Calculations on the ligand transfer F* + SiHCl(CH3)2 → Cl* + SiHF(CH3)2, which hands Cl to a top Pb atom (originally bonded to 7 F) on β-PbF2(111) (1.35 nm² cell) with r²SCAN+rVV10 (remark: this method missed its lab check on barriers; may include a rearrangement of the surface) yield an E_TS − E_products(ads) of 1.17 eV.
Calculations on a near-interface N-Si2 dangling bond in the Si2N2O/Si(001) system (4.7 Å into the amorphous Si2N2O from interface 2, total charge 0, reaction: N• + H2 → N-H + H) with LC-ωPBE (remark: one path at one site in one model; the released atom ends up bonded, not free; not checked against measurements) yield a barrier height for the reverse reaction of 1.16 eV.
With rev-vdW-DF2//r²SCAN+rVV10, we obtain for the reaction SiH2Cl2 → SiH2Cl* + Cl* (dissociative adsorption) on bare Cu(110) (1.08 nm² cell) (remark: r2SCAN+rVV10 missed its lab check on barriers; a lower path may exist; other bonds change too) an activation energy for the back reaction of 0.98 eV.
With hybrid DFT (HSE06), we obtain for near-interface O vacancy in Al2O3/In0.5Ga0.5As(110) (0.3 Å into the amorphous Al2O3 from interface 1, the upper (110) face of In0.5Ga0.5As against Al2O3, total charge +1, reaction: H in the O vacancy → the vacancy + H on a nearby anion) (remark: one path at one site in one model; may include a change elsewhere in the stack; the climb out of an intermediate well exceeds this barrier; more than one step, with one saddle converged; the products have a lower arrangement; not checked against measurements) a barrier height for the reverse reaction of 0.10 eV.
With r²SCAN+rVV10, we obtain for the reaction O-La(iPrCp)2* + O3 → O-La(iPrCp)(iPrCpO3)* (oxidant's insertion; following O-H* + La(iPrCp)3 → O-La(iPrCp)2* + iPrCpH; the grafted La is bonded to two O and two OH of the surface) on α-cristobalite SiO2(101) with 4.9 single silanols per nm² (1.63 nm² cell) (remark: not checked against measurements; a barrierless path may exist; a higher saddle may lie on the way; one determinant describes ozone poorly; other bonds change too; the reference surface relaxed to a lower form) an activation energy for the back reaction of 2.52 eV.
With r²SCAN+rVV10, we obtain for near-interface oxygen vacancy in a-Hf0.5Zr0.5O2/a-SiO2 (1.2 Å into the amorphous Hf0.5Zr0.5O2 from interface 1, total charge 0, reaction: the O vacancy + H2 → 2 H on its cations) (remark: one path at one site in one model; the H2 is bound to the site; not checked against measurements) a barrier height for the reverse reaction of 1.87 eV.
Calculations on a silicon dangling bond back-bonded to three oxygen atoms near the interface of SiO2 with Si0.75Ge0.25(110) coherently strained to Si (4.3 Å into the amorphous SiO2 from interface 2, total charge 0, reaction: Si-H + HF → Si-F + H2) with HISS (remark: one path at one site in one model; the products have a lower arrangement; not checked against measurements) yield a barrier height for the reverse reaction of 2.64 eV and an E_FS − E_IS of -0.82 eV.
Calculations on the etch step (*Ge)GeF3 + *Ge-F → *Ge + *Ge + GeF4(g) (GeF4 leaving, with a neighbour's F; once the site has reacted with 2 F2) on (110)-oriented germanium in which every top surface atom carries one F atom (computational cell spanning 1.36 nm² in the surface plane) with rev-vdW-DF2//r²SCAN+rVV10 (remark: r2SCAN+rVV10 missed its lab check on barriers; may include the relief of strain in an etched pit; other bonds change too) yield a transition-state energy relative to the adsorbed products of 0.23 eV.
Calculations on the etch step *Hf + *OH + HF(g) + NH3(g) → *Hf-F + H2O(g) + NH3(g) (HF turning OH into H2O, with NH3 as the proton's relay) on aminated monoclinic HfO2(001), with 3.8 bridging NH2 and 3.8 bridging OH per nm² (simulation cell with a 1.06 nm² cross-section parallel to the surface) with ωB97M-V//r²SCAN+rVV10 (remark: not checked against measurements; other bonds change too; the barrier may be largely the molecule's release from another site; the path doesn't form the gaseous product; the surface is metastable, as it has a lower form) yield an E_TS − E_products(ads) of 0.79 eV.
With HSE06-D3(BJ)//r²SCAN+rVV10 with a ωB97M-V cluster correction, we obtain for the reaction BH3(g) → BH2* + H* (dissociative adsorption) at two bonded surface atoms (bare Si and bare Si) on otherwise hydrogen-terminated Si(110) surface (cell cross-section 1.25 nm² parallel to the surface) (remark: r2SCAN+rVV10 missed its lab check on barriers; a higher saddle may lie on the way; the saddle covers only a later part of the step; the saddle covers only part of the step) an activation energy for the back reaction of 0.37 eV.
Calculations on the ligand transfer F* + BBr3 → Br* + BFBr2, which hands Br to a top Sc atom (originally bonded to 5 F) on 5-coordinated surface site of ScF3 (100) (simulation cell with a 1.62 nm² cross-section parallel to the surface) with rev-vdW-DF2//r²SCAN+rVV10 (remark: r2SCAN+rVV10 missed its lab check on barriers; a higher saddle may lie on the way; a lower path may exist; the saddle covers only a later part of the step; the saddle covers only part of the step) yield an E_TS − E_products(ads) of 0.81 eV.
With ωB97M-V//r²SCAN+rVV10, we obtain for the ligand transfer F* + BFCl2 → Cl* + BF2Cl, which hands Cl to a top Li atom (originally bonded to 5 F) on (100) facet of LiF (simulation cell with a 1.18 nm² cross-section parallel to the surface) (remark: r2SCAN+rVV10 missed its lab check on barriers; a higher saddle may lie on the way; a lower path may exist; the saddle covers only a later part of the step; the saddle covers only part of the step) an E_TS − E_products(ads) of 0.37 eV.